DFT results

| compound | space group | case | method | remark | result |
|---|---|---|---|---|---|
| o-hafnium oxide | No. 29 | Al at the Hf position complexed with Si at the Hf position | PBE0 | - | complex binding energy (Al_Hf[0] + Si_Hf[0] → (Al_Hf-Si_Hf)[0], positive = bound) 0.69 eV; complex binding energy (Al_Hf[1-] + Si_Hf[0] → (Al_Hf-Si_Hf)[1-], positive = bound) 0.72 eV; complex binding energy (Al_Hf[1-] + Si_Hf[2-] → (Al_Hf-Si_Hf)[3-], positive = bound) 0.38 eV |
| monoclinic zirconia | - | C at the O position complexed with Si at the Zr position | HSE06 hybrid DFT | - | complex binding energy (C_O[3+] + Si_Zr[0] → (C_O-Si_Zr)[3+], positive = bound) 2.81 eV; complex binding energy (C_O[2+] + Si_Zr[0] → (C_O-Si_Zr)[2+], positive = bound) 3.03 eV; complex binding energy (C_O[2-] + Si_Zr[0] → (C_O-Si_Zr)[2-], positive = bound) 0.97 eV |
| monoclinic gallium oxide | - | In at the Ga position complexed with a missing Ga atom | r2SCAN meta-GGA | In_Ga–v_Ga(+1) can rearrange into a lower defect; In_Ga–v_Ga can rearrange into a lower defect; the host may rearrange around In_Ga–v_Ga(+1); v_Ga(+1) can rearrange into a lower defect; the host may rearrange around v_Ga(+1); v_Ga can rearrange into a lower defect | complex binding energy (In_Ga[0] + v_Ga[1+] → (In_Ga-v_Ga)[1+], positive = bound) -0.51 eV |